Crystal & Case & Method & Remark & Result \\
\hline
free pair of neutral rubidium and antimony atoms & lowest state identified, spin-unrestricted SCF & scalar-relativistic ωB97M-V & unlike r2SCAN's & number of excess majority-spin electrons at a distance of 2.4 Å 0.00 \\
free pair of neutral molybdenum and osmium atoms & lowest state identified, spin-unrestricted SCF & scalar-relativistic Hartree-Fock & unlike r2SCAN's & number of excess majority-spin electrons at a distance of 0.35 Å 2; number of excess majority-spin electrons at a distance of 0.8 Å 4; number of excess majority-spin electrons at a distance of 1.1 Å 4; number of excess majority-spin electrons at a distance of 1.2 Å 2 \\
free pair of neutral manganese and cadmium atoms & lowest state identified, spin-unrestricted SCF & scalar-relativistic r²SCAN & spin-contaminated, so the true ground state's may differ & number of excess majority-spin electrons at a distance of 0.3 Å 1; number of excess majority-spin electrons at a distance of 1.4 Å 3; number of excess majority-spin electrons at a distance of 1.5 Å 5; number of excess majority-spin electrons at a distance of 1.6 Å 5; number of excess majority-spin electrons at a distance of 1.8 Å 5; number of excess majority-spin electrons at a distance of 2 Å 5 \\
free pair of neutral cesium and hafnium atoms & lowest state identified, spin-unrestricted SCF & scalar-relativistic r²SCAN & - & number of excess majority-spin electrons at a distance of 1 Å 1; number of excess majority-spin electrons at a distance of 1.1 Å 1; number of excess majority-spin electrons at a distance of 1.2 Å 1; number of excess majority-spin electrons at a distance of 1.3 Å 3; number of excess majority-spin electrons at a distance of 1.4 Å 5; number of excess majority-spin electrons at a distance of 1.5 Å 3 \\
an isolated pair of neutral O and Mn atoms & lowest electronic state found, spin-unrestricted & scalar-relativistic r²SCAN & - & number of excess majority-spin electrons at a distance of 0.125 Å 3; number of excess majority-spin electrons at a distance of 0.15 Å 3; number of excess majority-spin electrons at a distance of 0.2 Å 1; number of excess majority-spin electrons at a distance of 0.25 Å 1; number of excess majority-spin electrons at a distance of 0.3 Å 1; number of excess majority-spin electrons at a distance of 0.35 Å 1 \\
free pair of neutral scandium and lanthanum atoms & lowest state identified, spin-unrestricted SCF & scalar-relativistic CCSD(T) & unlike r2SCAN's & number of excess majority-spin electrons at a distance of 0.45 Å 2; number of excess majority-spin electrons at a distance of 1.8 Å 0.00; number of excess majority-spin electrons at a distance of 2.4 Å 0.00 \\
an isolated pair of neutral Ni and Xe atoms & lowest electronic state found, spin-unrestricted & scalar-relativistic r²SCAN & - & number of excess majority-spin electrons at a distance of 0.3 Å 2; number of excess majority-spin electrons at a distance of 0.35 Å 2; number of excess majority-spin electrons at a distance of 0.45 Å 2; number of excess majority-spin electrons at a distance of 0.5 Å 2; number of excess majority-spin electrons at a distance of 0.6 Å 2; number of excess majority-spin electrons at a distance of 0.8 Å 0.00 \\
free pair of neutral potassium and arsenic atoms & lowest state identified, spin-unrestricted SCF & scalar-relativistic r²SCAN & - & number of excess majority-spin electrons at a distance of 1.8 Å 0.00; number of excess majority-spin electrons at a distance of 2 Å 0.00; number of excess majority-spin electrons at a distance of 2.2 Å 2; number of excess majority-spin electrons at a distance of 2.4 Å 2; number of excess majority-spin electrons at a distance of 2.6 Å 2 \\
free pair of neutral vanadium and technetium atoms & lowest state identified, spin-unrestricted SCF & scalar-relativistic r²SCAN & spin-contaminated, so the true ground state's may differ & number of excess majority-spin electrons at a distance of 0.45 Å 0.00; number of excess majority-spin electrons at a distance of 0.5 Å 0.00; number of excess majority-spin electrons at a distance of 1.3 Å 0.00; number of excess majority-spin electrons at a distance of 1.4 Å 0.00 \\
free pair of neutral argon and cadmium atoms & lowest state identified, spin-unrestricted SCF & scalar-relativistic r²SCAN & - & number of excess majority-spin electrons at a distance of 0.25 Å 0.00; number of excess majority-spin electrons at a distance of 0.3 Å 0.00; number of excess majority-spin electrons at a distance of 0.35 Å 2; number of excess majority-spin electrons at a distance of 0.5 Å 2; number of excess majority-spin electrons at a distance of 0.6 Å 2; number of excess majority-spin electrons at a distance of 0.7 Å 0.00 \\
free pair of neutral argon and technetium atoms & lowest state identified, spin-unrestricted SCF & scalar-relativistic CCSD(T) & unlike r2SCAN's & number of excess majority-spin electrons at a distance of 0.35 Å 1; number of excess majority-spin electrons at a distance of 0.4 Å 1; number of excess majority-spin electrons at a distance of 1.2 Å 1 \\
an isolated pair of neutral Hf atoms & lowest electronic state found, spin-unrestricted & scalar-relativistic Hartree-Fock & unlike r2SCAN's & number of excess majority-spin electrons at a distance of 0.45 Å 2; number of excess majority-spin electrons at a distance of 0.8 Å 0.00; number of excess majority-spin electrons at a distance of 1.4 Å 2; number of excess majority-spin electrons at a distance of 1.5 Å 2; number of excess majority-spin electrons at a distance of 1.6 Å 2 \\
free pair of neutral beryllium and molybdenum atoms & lowest state identified, spin-unrestricted SCF & scalar-relativistic r²SCAN & - & number of excess majority-spin electrons at a distance of 0.35 Å 2; number of excess majority-spin electrons at a distance of 0.4 Å 2; number of excess majority-spin electrons at a distance of 0.45 Å 2; number of excess majority-spin electrons at a distance of 0.5 Å 2; number of excess majority-spin electrons at a distance of 0.6 Å 2; number of excess majority-spin electrons at a distance of 0.7 Å 2 \\
free pair of neutral silicon and palladium atoms & lowest state identified, spin-unrestricted SCF & scalar-relativistic ωB97M-V & unlike r2SCAN's & number of excess majority-spin electrons at a distance of 0.5 Å 0.00; number of excess majority-spin electrons at a distance of 0.7 Å 0.00 \\
free pair of neutral magnesium and xenon atoms & lowest state identified, spin-unrestricted SCF & scalar-relativistic r²SCAN & - & number of excess majority-spin electrons at a distance of 0.6 Å 0.00; number of excess majority-spin electrons at a distance of 0.7 Å 0.00; number of excess majority-spin electrons at a distance of 0.8 Å 0.00; number of excess majority-spin electrons at a distance of 0.9 Å 0.00; number of excess majority-spin electrons at a distance of 1 Å 0.00; number of excess majority-spin electrons at a distance of 1.1 Å 0.00 \\
free pair of neutral manganese and arsenic atoms & lowest state identified, spin-unrestricted SCF & scalar-relativistic Hartree-Fock & unlike r2SCAN's & number of excess majority-spin electrons at a distance of 0.7 Å 2; number of excess majority-spin electrons at a distance of 1 Å 4; number of excess majority-spin electrons at a distance of 1.1 Å 6; number of excess majority-spin electrons at a distance of 1.2 Å 6; number of excess majority-spin electrons at a distance of 1.3 Å 6; number of excess majority-spin electrons at a distance of 1.4 Å 6 \\
free pair of neutral magnesium and lutetium atoms & lowest state identified, spin-unrestricted SCF & scalar-relativistic Hartree-Fock & unlike r2SCAN's & number of excess majority-spin electrons at a distance of 0.7 Å 5; number of excess majority-spin electrons at a distance of 0.8 Å 5; number of excess majority-spin electrons at a distance of 0.9 Å 5; number of excess majority-spin electrons at a distance of 1.6 Å 1; number of excess majority-spin electrons at a distance of 1.8 Å 1; number of excess majority-spin electrons at a distance of 2.4 Å 1 \\
free pair of neutral vanadium and iron atoms & lowest state identified, spin-unrestricted SCF & scalar-relativistic r²SCAN & - & number of excess majority-spin electrons at a distance of 0.5 Å 1; number of excess majority-spin electrons at a distance of 0.6 Å 1; number of excess majority-spin electrons at a distance of 0.7 Å 1; number of excess majority-spin electrons at a distance of 0.8 Å 1; number of excess majority-spin electrons at a distance of 0.9 Å 1; number of excess majority-spin electrons at a distance of 1 Å 1 \\
free pair of neutral aluminum and phosphorus atoms & lowest state identified, spin-unrestricted SCF & scalar-relativistic MP2 & unlike r2SCAN's & number of excess majority-spin electrons at a distance of 0.125 Å 2; number of excess majority-spin electrons at a distance of 0.4 Å 2 \\
an isolated pair of neutral Ca and Ba atoms & lowest electronic state found, spin-unrestricted & scalar-relativistic r²SCAN & - & number of excess majority-spin electrons at a distance of 1.1 Å 4; number of excess majority-spin electrons at a distance of 1.2 Å 4; number of excess majority-spin electrons at a distance of 1.3 Å 4; number of excess majority-spin electrons at a distance of 1.4 Å 4; number of excess majority-spin electrons at a distance of 1.6 Å 2; number of excess majority-spin electrons at a distance of 1.8 Å 2 \\
free pair of neutral boron and vanadium atoms & lowest state identified, spin-unrestricted SCF & scalar-relativistic ωB97M-V & unlike r2SCAN's & number of excess majority-spin electrons at a distance of 0.125 Å 2; number of excess majority-spin electrons at a distance of 0.15 Å 2; number of excess majority-spin electrons at a distance of 0.2 Å 2; number of excess majority-spin electrons at a distance of 0.25 Å 2; number of excess majority-spin electrons at a distance of 0.3 Å 2; number of excess majority-spin electrons at a distance of 0.35 Å 2 \\
an isolated pair of neutral Ar and Ta atoms & lowest electronic state found, spin-unrestricted & scalar-relativistic MP2 & unlike r2SCAN's & number of excess majority-spin electrons at a distance of 0.8 Å 1; number of excess majority-spin electrons at a distance of 2.2 Å 3 \\
free pair of neutral copper and tungsten atoms & lowest state identified, spin-unrestricted SCF & scalar-relativistic MP2 & unlike r2SCAN's & number of excess majority-spin electrons at a distance of 0.9 Å 5 \\
free pair of neutral zinc and rhodium atoms & lowest state identified, spin-unrestricted SCF & scalar-relativistic PBE0 & unlike r2SCAN's & number of excess majority-spin electrons at a distance of 0.35 Å 1; number of excess majority-spin electrons at a distance of 0.45 Å 1 \\
free pair of neutral magnesium and cesium atoms & lowest state identified, spin-unrestricted SCF & scalar-relativistic r²SCAN & spin-contaminated, so the true ground state's may differ & number of excess majority-spin electrons at a distance of 0.8 Å 1; number of excess majority-spin electrons at a distance of 1.1 Å 1 \\
an isolated pair of neutral Cr and Sb atoms & lowest electronic state found, spin-unrestricted & scalar-relativistic CCSD(T) & unlike r2SCAN's & number of excess majority-spin electrons at a distance of 1.5 Å 3 \\
free pair of neutral calcium and iron atoms & lowest state identified, spin-unrestricted SCF & scalar-relativistic CCSD(T) & unlike r2SCAN's & number of excess majority-spin electrons at a distance of 2 Å 4 \\
an isolated pair of neutral S and Ni atoms & lowest electronic state found, spin-unrestricted & scalar-relativistic r²SCAN & - & number of excess majority-spin electrons at a distance of 0.6 Å 0.00; number of excess majority-spin electrons at a distance of 0.7 Å 0.00; number of excess majority-spin electrons at a distance of 0.8 Å 0.00; number of excess majority-spin electrons at a distance of 0.9 Å 0.00; number of excess majority-spin electrons at a distance of 1 Å 2; number of excess majority-spin electrons at a distance of 1.1 Å 2 \\
free pair of neutral copper and cesium atoms & lowest state identified, spin-unrestricted SCF & scalar-relativistic ωB97M-V & unlike r2SCAN's & number of excess majority-spin electrons at a distance of 0.6 Å 2; number of excess majority-spin electrons at a distance of 0.7 Å 0.00 \\
an isolated pair of neutral Ge and W atoms & lowest electronic state found, spin-unrestricted & scalar-relativistic r²SCAN & - & number of excess majority-spin electrons at a distance of 0.35 Å 0.00; number of excess majority-spin electrons at a distance of 0.4 Å 0.00; number of excess majority-spin electrons at a distance of 0.45 Å 0.00; number of excess majority-spin electrons at a distance of 0.5 Å 0.00; number of excess majority-spin electrons at a distance of 0.6 Å 0.00; number of excess majority-spin electrons at a distance of 0.7 Å 0.00 \\
free pair of neutral lithium and krypton atoms & lowest state identified, spin-unrestricted SCF & scalar-relativistic r²SCAN & - & number of excess majority-spin electrons at a distance of 2.4 Å 1; number of excess majority-spin electrons at a distance of 2.6 Å 1; number of excess majority-spin electrons at a distance of 2.8 Å 1; number of excess majority-spin electrons at a distance of 3 Å 1; number of excess majority-spin electrons at a distance of 3.25 Å 1 \\
free pair of neutral helium and osmium atoms & lowest state identified, spin-unrestricted SCF & scalar-relativistic Hartree-Fock & unlike r2SCAN's & number of excess majority-spin electrons at a distance of 0.8 Å 2; number of excess majority-spin electrons at a distance of 0.9 Å 2; number of excess majority-spin electrons at a distance of 1 Å 2; number of excess majority-spin electrons at a distance of 1.1 Å 2; number of excess majority-spin electrons at a distance of 1.2 Å 2; number of excess majority-spin electrons at a distance of 1.6 Å 4 \\